Task: estimate the DD-r2SCANH result for ytterbium tantalate (YbTaO4) (space group I4_1/amd, No. 141) (remark: 4f levels left out).
Answer: computed band gap 7.10 eV

Q: What does PBEsol give for Ta2RuCo (space group P4/mmm) (at 4 GPa)?
A: The change in volume is -1.525 %.